Computed values

Within r²SCAN, wurtzite AlN with Zr on 6.25% of the cation sites and compensating vacancies on 2.08% of the cation sites ((0001) film at -1% biaxial strain, one quasi-random Al44Zr3N48 cell, single domain) (remark: not checked against measurements) is found to have an elastic constant C11 of 384 GPa, an elastic constant C12 of 154 GPa, an elastic constant C13 of 112 GPa, an elastic constant C33 of 338 GPa and an elastic constant C44 of 110 GPa. A vacancy on the Zr sublattice in HfZrO4 (HZO) (Pc) (polar orthorhombic phase, Hf and Zr in alternate (001) planes, charge -2, atom: O with 1 O at 1.49 Å, 1 Zr at 2.13 Å and 2 Hf at 2.22 to 2.80 Å, 2.1 Å from the defect) was studied in PBEsol ΔSCF on r2SCAN geometries (remark: such values missed their lab check), where its core-level O 1s binding-energy shift (relative to the same site in the perfect crystal) equals 1.83 eV and its core-level O 1s binding-energy shift (relative to the mean over O's sites in the perfect crystal) equals 1.61 eV. Within PBEsol ΔSCF on r2SCAN+rVV10 geometries, a surface Si atom (bonded to 3 Si, and to C of the adsorbate; 0.4 Å below the adsorbate-free surface's top heavy atom) beside intact adsorbed CO2 on bare Si(100) in the p(2×2) buckled-dimer reconstruction (adsorbed at an areal density of 0.85/nm²) is found to have a core-level Si 2p3/2 binding energy (from the vacuum level of the adsorbate-free surface, calibrated to one measured line) of 104.44 eV and a core-level Si 2p3/2 binding-energy shift (relative to the substrate's own line) of 0.10 eV. atomic niobium adsorbed as a layer on Si-terminated NbSi2(10-12) (in-plane cell area 1.53 nm²) was studied in optB88-vdW//rev-vdW-DF2 (remark: not checked against measurements; the surface itself rearranges; lies above a mixture of thinner and denser layers in rev-vdW-DF2; may be far too high, as forms that rebuild the surface were set aside), where its mean formation energy per adsorbate (3.9 per nm², against Nb(s)) equals 0.25 eV, its mean formation energy per adsorbate (9.1 per nm², against Nb(s)) equals 0.30 eV, its mean formation energy per adsorbate (10.4 per nm², against Nb(s)) equals 0.33 eV and its mean formation energy per adsorbate (14.3 per nm², against Nb(s)) equals 0.30 eV. Within r2SCAN+rVV10, a free-standing (101) film of 16 cation layers cut from polar orthorhombic (Pca21) ZrO2 (polar axis c, bare, faces named by its polarization as cut) (remark: not checked against measurements; the film left that phase as it relaxed, and what it became depends on the search) is found to have an effective coordination number in cation layer 13 (counted from the polarization's positive face) of 6.4, an effective coordination number in cation layer 14 (counted from the polarization's positive face) of 6.5, an effective coordination number in cation layer 15 (counted from the polarization's positive face) of 5.8 and an effective coordination number in cation layer 16 (counted from the polarization's positive face) of 5.2. Within RPBE on PBEsol geometries, substitutional Zn on the Al site at the 1/2⟨110⟩ edge dislocation in Al (aluminum) (Fm-3m) (dislocation with b = 1/2⟨110⟩ lying along ⟨112⟩ in the (111) slip plane, defect–image distance 9.8 Å along the line) (remark: the same calculation in r2SCAN missed its lab check) is found to have a binding energy to the dislocation (positive if they attract) of 0.06 eV. The reaction Si-N + H2O → Si-OH + H-N of one molecule with one Si-N bond in amorphous silicon nitride with 20 at.% incorporated H (SiN:H, simulated as Si44N62H26) (attack at the Si of one SiN4 unit, 1.8 Å bond taken as typical, leaving N shared by 3 Si at 113° and 140° to this bond) was studied in r2SCAN+rVV10 (remark: not checked against measurements; the glass is a bond-switching model; includes a lasting rearrangement of the glass), where its energy of the molecule beside the bond before it reacts (relative to the free gas and the empty glass) equals -0.32 eV. Al(CH3)3 on W(110) was studied in optB88-vdW//rev-vdW-DF2 (remark: the same calculation in rev-vdW-DF2 missed its lab check; some starts fell apart, so it may be short-lived), where its adsorption energy (negative if bound) equals -1.76 eV and its formation energy (against Al(s), CH4(g) and H2(g)) equals 0.07 eV. A C atom (bonded to 3 H and S) of intact adsorbed MeSH on O-precovered Ru(0001) (0.25 ML, hcp sites, 2×2) (adsorbed at an areal density of 0.99/nm²) was studied in r2SCAN ΔSCF on r2SCAN+rVV10 geometries (remark: not checked against measurements), where its core-level C 1s binding-energy shift (relative to C bonded to 3 H and S in gaseous MeSH, after adding the adsorbate-free surface's work function) equals -1.56 eV, its initial-state part of the C 1s shift (relative to C bonded to 3 H and S in gaseous MeSH, after adding the adsorbate-free surface's work function) equals 1.04 eV and its final-state (screening) part of the C 1s shift (relative to C bonded to 3 H and S in gaseous MeSH, after adding the adsorbate-free surface's work function) equals -2.60 eV. gaseous Ga(vinyl)3 was studied in PBE0-D3(BJ), where its Ga-C distance (centre to ligand) equals 1.943 Å, its intrinsic atomic orbital charge on the central Ga equals 0.82 e and its Bader charge on the central Ga equals 1.34 e. atomic manganese at the coherent boundary between (111)-oriented Cu and two-layer h-BN (Γ = 1/0.66 atoms/nm², 1:1 interface supercell, twisted by 0°, BN lattice strained 0.7% and 0.7%) was studied in RPBE+D4 (remark: the same calculation in r2SCAN missed its lab check; an idealized interface, with no sites tried inside the BN; includes a transfer of charge that parted faces wouldn't have), where its Rice-Wang change in the work of separation per solute atom (negative if embrittling) (solute on the BN fracture surface) equals 2.92 eV. Hf-site Nb in baddeleyite-type hafnium dioxide (N↑ − N↓ equivalent to 0 μB at q = +1 and 1 μB at q = 0) was studied in DD-r2SCAN (remark: the host also self-traps holes; such values missed their lab check), where its emission width at 0 K (hole capture at charge 0) equals 0.57 eV. Within ωB97M-V/SMD//B3LYP-D4 with no outer waters, the aqueous conversion of [InF2(H2O)4]⁺ (octahedral, singlet) to [InF2(H2O)5]⁺ (pentagonal bipyramidal, singlet) (equation balanced using liquid H2O) (remark: not checked against measurements; a structure keeps a stray imaginary mode) is found to have a standard Gibbs energy change at 25 °C of 16.2 kJ/mol. an isolated neutral Sc–Se atom pair (head-on approach along the lowest potential curve found, at the stated c.m. energy) was studied in scalar-relativistic Hartree-Fock (remark: not checked against measurements), where its distance of closest approach (at 1 eV) equals 1.873 Å, its distance of closest approach (at 3 eV) equals 1.790 Å, its distance of closest approach (at 10 eV) equals 1.602 Å, its distance of closest approach (at 30 eV) equals 1.350 Å, its distance of closest approach (at 100 eV) equals 1.047 Å and its distance of closest approach (at 300 eV) equals 0.786 Å. Within r2SCAN+rVV10, a wurtzite-type GaN(0001) layer contacted on both sides by grounded RhAl(110) electrodes (8 cation layers thick, CsCl-type RhAl strained to match the film, abrupt interfaces, single domain) (remark: not checked against measurements; the electrode is strained by up to 7.4%) is found to have an out-of-plane zero-field polarization of the structure in the film's middle (counted from the layered hexagonal structure) of 135.6 μC/cm², an electric displacement field in the film's middle of 137.8 μC/cm² and an out-of-plane strain in the film's middle (relative to the bulk at the same in-plane lattice) of 0.0 %. O-site H in rhombohedral barium titanium oxide (R3m) (each chemical potential set to the energy per atom of the pure element) was studied in HSE (remark: not checked against measurements), where its formation energy with Fermi level in mid gap equals 2.82 eV, its most stable charge with Fermi level in mid gap equals 1 e and its formation energy with Fermi level at valence band top (charge +1) equals 0.68 eV. gaseous Ru(OMe)3⁺ (triplet, cation of: trimethoxoruthenium) was studied in ωB97X-D3(BJ), where its zero-point energy equals 3.428 eV. Within rev-vdW-DF2, Al(CH3O)(CH3)2 surface species on an Al3Ta(110) slab with aluminum termination (remark: this method missed its lab check) is found to have an adsorption energy (negative if bound) of -2.00 eV and a formation energy (against Al(s), CH4(g), H2O(g) and H2(g)) of -0.34 eV. Within binary-encounter-Bethe (BEB) theory on Hartree-Fock orbitals with an ωB97M-V threshold, gaseous ZrCp(NMe2)2 (name: (cyclopentadienyl)bis(dimethylamido)zirconium) (remark: not checked against measurements; Hartree-Fock's electronic state may differ from DFT's) is found to have a total electron-impact ionization cross section at 8 eV of 0.744 Å², a total electron-impact ionization cross section at 10 eV of 1.84 Å², a total electron-impact ionization cross section at 12 eV of 3.52 Å², a total electron-impact ionization cross section at 15 eV of 6.36 Å², a total electron-impact ionization cross section at 20 eV of 12.7 Å² and a total electron-impact ionization cross section at 30 eV of 22.1 Å². Within harmonic transition-state theory on RPBE//rev-vdW-DF2, the reaction Al(CH3)3Br* → Al(CH3)2Br* + CH3* on Al/Sc-terminated Al3Sc(111) (remark: an earlier saddle may be higher) is found to have a log10 of the backward rate constant in s⁻¹ (300 °C, per site at unit coverages) of 6.7. Within B2GP-PLYP-D3(BJ)//ωB97X-D3(BJ), gaseous Al(iBu)Cl2 (name: dichloro(isobutyl)aluminium) is found to have a vertical ionization energy of 10.19 eV and an adiabatic ionization energy of 9.26 eV. Within transition-state theory on rev-vdW-DF2//r2SCAN+rVV10, the reaction C3H7Cl2Si* → C3H7* + Cl2Si* at a full inhibitor layer of trichloro(propyl)silane (bound by Si(nPr)Cl3 → SiC3H7Cl2* + Cl*; 2.0 per nm²) on bare Cu(111) surface (A = 1.48 nm² per cell) (remark: r2SCAN+rVV10 missed its lab check on layers' densities and losses; an unconfirmed saddle; the products may lie far above their lowest places; with estimated vibrations) is found to have a log10 of the reverse rate constant in s⁻¹ (250 °C) of 12.8. Within PBEsol ΔSCF on HSE06 geometries, a Si atom (bonded to 1 N at 1.72 Å and 3 Si at 2.34 to 2.42 Å; bonded to the added N; 0.7 Å into the Si from the interface) at a Si dangling bond (backed by three Si, a model of the Pb1 centre) with added NH2 (charge 0; 0.6 Å into the amorphous SiO2 from the interface) in a stack of SiO2 on Si(001) (remark: atoms' shifts narrowly missed their lab check; one small model of the interface; the frozen core made Si's shifts 12% too large in test molecules) is found to have a core-level Si 2p binding-energy shift (relative to the same atom without the defect) of 0.22 eV, an initial-state part of the Si 2p shift (relative to the same atom without the defect) of 0.16 eV and a final-state (screening) part of the Si 2p shift (relative to the same atom without the defect) of 0.06 eV. Within PBEsol on r2SCAN geometries, interstitially incorporated Ir in amorphous Si3N4 (q = +1, mean over supercells) (remark: not checked against measurements; a learned potential made the glass; the guest binds to a flaw of the glass in some cells; a lower path may be missing) is found to have a barrier to migrate 10 Å from its lowest site of 3.68 eV. the gas-phase reaction WCl5(C2H4) → WCl5 + C2H4 was studied in PBE0-D3(BJ) (remark: this method missed its lab check; spin-orbit coupling is treated only roughly), where its bond dissociation enthalpy at 298 K equals 33.4 kJ/mol and its reaction entropy at 298 K and 1 bar equals 159 J/(mol K). w-GaN:La with La at 16.7% of cation sites ((0001) growth plane, 0% biaxial strain, disorder represented by a single quasi-random Ga40La8N48 supercell) was studied in r2SCAN+rVV10, where its effective coordination number of Ga equals 3.9, its mean bond length of Ga equals 1.965 Å, its effective coordination number of La equals 4.0, its mean bond length of La equals 2.347 Å, its effective coordination number of N equals 3.5 and its mean bond length of N equals 1.978 Å. Within r²SCAN, an O atom (neighbours Ga at 1.86 Å (which has 4 O), Ga at 1.94 Å (5 O), Ga at 2.13 Å (5 O), Zn at 2.17 Å (5 O); 3.79 Å from the defect) at an O vacancy holding one H (charge +1; as H on metal; the missing O was bonded to 1 In, 1 Ga and 2 Zn; nearest metals In at 1.9 Å, Zn at 2.0 Å, Zn at 2.1 Å, Ga at 2.2 Å and Ga at 3.6 Å) in amorphous oxide with a metal composition of In:Ga:Zn = 2:1:1 (remark: such values missed their lab check; a learned potential made the glass) is found to have a quadrupole coupling C_Q of ¹⁷O of 3.72 MHz and a field-gradient asymmetry η of 0.33. Within r2SCAN+rVV10//rev-vdW-DF2, atomic hydrogen adsorbed as a layer on Ni/Si-terminated NiSi(111) (in-plane cell area 1.16 nm²) (remark: not checked against measurements) is found to have a mean formation energy per adsorbate (0.9 per nm², against H2(g)) of -0.74 eV, a mean formation energy per adsorbate (2.6 per nm², against H2(g)) of -0.74 eV, a mean formation energy per adsorbate (5.2 per nm², against H2(g)) of -0.54 eV, a mean formation energy per adsorbate (7.8 per nm², against H2(g)) of -0.37 eV, a mean formation energy per adsorbate (13.0 per nm², against H2(g)) of -0.28 eV and a mean formation energy per adsorbate (15.5 per nm², against H2(g)) of -0.22 eV. a rearranged form of amorphous Al2O3 with OH, after adsorbing 1.8 HCl per nm² (1.11 nm² cell) was studied in r2SCAN+rVV10 (remark: a rebuilt layer, which a real surface needn't reach; from a provisional projection; one patch of a glass that a learned potential made), where its mean ICOHP of the intact back bonds to O before the modification (surface Al bonded to 1 Cl of the added atoms) equals -5.21 eV and its mean ICOHP of the intact back bonds to O after the modification (surface Al bonded to 1 Cl of the added atoms) equals -5.19 eV. an O vacancy with added N near the interface of amorphous HfO2 on amorphous In3GaZn2O8 (0.5 Å into the amorphous In3GaZn2O8 from interface 1) was studied in HSE (remark: one site in one model; a lower structure may be missing; includes a wider rearrangement of the stack; not checked against measurements), where its passivation reaction energy (negative if exothermic) exchanging atoms with N2 molecules (Fermi level at mid-gap of amorphous In3GaZn2O8) equals 1.37 eV and its passivation reaction energy (negative if exothermic) from NH3, releasing 3/2 H2 (Fermi level at mid-gap of amorphous In3GaZn2O8) equals 2.49 eV. Within transition-state theory on optB88-vdW//r2SCAN+rVV10, methoxo(methyl)bis(methylcyclopentadienyl)hafnium adsorbed on a full inhibitor layer of acetylacetone (enol) (bound by Hacac + NH2* → C5H7O2* + NH3; 3.4 per nm²) on amorphous Si3N4 with 4.3×10¹⁴ cm⁻² NH2 and 4.3×10¹⁴ cm⁻² NH (A = 1.16 nm² per cell) (remark: not checked against measurements; one patch of a glass that a learned potential made; the slab has a lower form; with estimated vibrations) is found to have a Arrhenius activation energy of molecular desorption (250 °C) of 0.90 eV, a log10 of the rate constant of molecular desorption in s⁻¹ (150 °C) of 8.0, a log10 of the rate constant of molecular desorption in s⁻¹ (250 °C) of 10.1 and a log10 of the rate constant of molecular desorption in s⁻¹ (350 °C) of 11.5. Pt in place of one Rh atom 0.7 Å below the stepped Rh(211) surface was studied in rev-vdW-DF2, where its height of Pt above the clean surface's top atoms equals -0.64 Å, its displacement of Pt from the lattice site equals 0.08 Å, its distance from Pt to the nearest Rh equals 2.66 Å, its Bader charge of Pt equals -0.28 e and its largest displacement of a host atom equals 0.03 Å.